- BaPb3S4 in Cmmm: PET-OMat-S (machine-learned potential) bulk modulus 51 GPa
- In2Ga2BSb5 in #160: PET-OMAD-S (machine-learned potential) bulk modulus 49 GPa
- NbPt3 in Pm-3m, on the lattice of NbIr3: GGA-PBEsol bulk modulus 360 GPa
- Cs2TiBr4I2 in #71: PET-OMat-S (machine-learned potential) bulk modulus 7 GPa
- Cr4Mg in I4/m: r²SCAN bulk modulus 187 GPa
- Ta3Mo4 in #139: GGA-PBEsol bulk modulus 253 GPa
- Co2NiAgAl4 in #25: MACE-MPA-0 (machine-learned potential) bulk modulus 156 GPa
- RhCo2Ru2Al5 in #123: GGA-PBEsol bulk modulus 206 GPa
- TiCoNi2Ge2 in #99: GGA-PBEsol (remark: doubtful: the cell is unstable against strain in DFT) bulk modulus 164 GPa
- Pb4HgSeTe4 in I4/mmm: SevenNet-l3i5 (machine-learned potential) bulk modulus 29 GPa
- Mn2AgSnTe4 in #121: MACE-MPA-0 (machine-learned potential) bulk modulus 35 GPa
- Ta4Ru in #87: r²SCAN bulk modulus 230 GPa
- BaLaFeSnO6 in #7, cell parameters taken from SrLaFeSnO6: HSE bulk modulus 190 GPa
- InAlPSb in P-4m2: PET-OMAD-S (machine-learned potential) bulk modulus 57 GPa
- Au7Pt in #139: EAM (force field) bulk modulus 169 GPa
- Ga6P2AsSb3 in #156: GGA-PBEsol bulk modulus 61 GPa
- Mn2C in #194, cell parameters taken from Mn2N: PET-OMat-S (machine-learned potential) bulk modulus 287 GPa
- CoPdNi3 in #44: MACE-MPA-0 (machine-learned potential) bulk modulus 197 GPa
- Ba2RuHgO6 in #225: MACE-MPA-0 (machine-learned potential) bulk modulus 105 GPa
- LaOH in R-3m: GGA-PBEsol bulk modulus 93 GPa
- Sr2ZnO2I2 in #12: MACE-MPA-0 (machine-learned potential) bulk modulus 40 GPa
- ScIrCo2 in P4/mmm: GGA-PBEsol bulk modulus 214 GPa
- TiCu4Al3 in #123: PET-OMat-S (machine-learned potential) (remark: doubtful: it relaxed to a cell whose proportions differ from the given one's by over 8%) bulk modulus 122 GPa
- Ta5Fe4Cu in #123: PET-OMat-S (machine-learned potential) bulk modulus 194 GPa